First-principles data

Calculations on KNiPt4Si3 (space group Cmcm, #63) with r2SCAN meta-GGA yield an E_form of -0.66 eV atom⁻¹. Calculations on LuSbO3 (space group R-3, #148) with DFT (PBE) yield an E_form of -2.36 eV atom⁻¹. With DFT (PBE), we obtain for Heusler GdAg2In an E_form of -0.37 eV atom⁻¹. Calculations on Ca4Pd2Pt3Au3 (space group C2/m) with r2SCAN meta-GGA yield an E_form of -0.84 eV atom⁻¹. Calculations on Li2Mn2Hg13O3 (space group P-1, #2) with r2SCAN meta-GGA yield an E_form of -0.66 eV atom⁻¹. Calculations on fluorite-type PtSn2 with r2SCAN meta-GGA yield an E_form of -0.44 eV atom⁻¹. With r²SCAN+U, we obtain for CoUTiO6 (space group P312) an E_form of -2.78 eV atom⁻¹. Calculations on ordered Zr0.5Ti0.5C (space group R-3m, #166) with r2SCAN meta-GGA yield an E_form of -0.93 eV atom⁻¹. With r²SCAN+rVV10, we obtain for KAs2O3Cl (space group R3m, #160) an E_form of -1.59 eV atom⁻¹. With r2SCAN meta-GGA, we obtain for V3(BO3)2 (space group Pnnm, #58) an E_form of -2.40 eV atom⁻¹. Calculations on CaBePN3 (space group Pna21) with r2SCAN meta-GGA yield an E_form of -1.22 eV atom⁻¹. With r²SCAN+rVV10, we obtain for NaTlAg2F6 (space group P2_1/c, #14) an E_form of -1.89 eV atom⁻¹. With HSEsol, we obtain for AgCd2GaS4 (space group Pmn2_1, #31) an E_form of -0.70 eV atom⁻¹. Calculations on GaMoO3 (space group P-1, #2) with r2SCAN meta-GGA yield an E_form of -1.91 eV atom⁻¹. Calculations on AgUO2(PO4) (space group P4/nmm, #129) with r2SCAN meta-GGA yield an E_form of -2.42 eV atom⁻¹. With r²SCAN+D4, we obtain for Bi2Ge2Te2Se3 (space group P-3m1, #164) an E_form of -0.27 eV atom⁻¹. With DFT (PBE), we obtain for Rb2Se3 (space group Cmc2_1, #36) an E_form of -0.81 eV atom⁻¹. Calculations on CsNaAs2O6 (space group C2, #5) with r2SCAN meta-GGA yield an E_form of -1.61 eV atom⁻¹. With r²SCAN+rVV10, we obtain for SnNbS2 (space group P6_3/mmc, #194) an E_form of -1.01 eV atom⁻¹. With r2SCAN meta-GGA, we obtain for CdGeO3 (space group I-4, #82) an E_form of -1.55 eV atom⁻¹. Calculations on MnO2 (space group I-4, #82) with r²SCAN+U yield an E_form of -1.42 eV atom⁻¹. When MnO2 (pyrolusite, P42/mnm) is measured, the formation enthalpy is -124.2 kcal/mol (298 K). Calculations on AsCl3 (space group P2_12_12_1, #19) with r²SCAN+D4 yield an E_form of -0.89 eV atom⁻¹. With r2SCAN meta-GGA, we obtain for GdPdAuIn (space group F-43m, #216) an E_form of -0.76 eV atom⁻¹. With r²SCAN+rVV10, we obtain for Hf5Ge3Te4 (space group P-3m1) an E_form of -0.85 eV atom⁻¹. With r2SCAN meta-GGA, we obtain for RbSrOsO4 (space group P4/nmm, #129) an E_form of -1.93 eV atom⁻¹. Calculations on LaFe4Al3O12 (space group P1, #1) with r²SCAN+U yield an E_form of -2.54 eV atom⁻¹. Calculations on BeB2C2 (space group Pmc2_1, #26) with r2SCAN meta-GGA yield an E_form of -0.14 eV atom⁻¹. Calculations on SrSmIr (space group Pnma, #62) with r2SCAN meta-GGA yield an E_form of -0.51 eV atom⁻¹. Calculations on FeNiGe (space group Pnma) with r2SCAN meta-GGA yield an E_form of -0.11 eV atom⁻¹. Calculations on zinc-blende GaAs (space group F-43m) with DFT (PBE) yield an E_form of -0.35 eV atom⁻¹. Experimentally, it has a formation enthalpy of -71 kJ/mol (298 K). With r2SCAN meta-GGA, we obtain for Nb5Al3B (space group P6_3/mcm, #193) an E_form of -0.47 eV atom⁻¹. With r²SCAN+rVV10, we obtain for ThCl3 (space group P6_3/mmc, #194) an E_form of -2.22 eV atom⁻¹.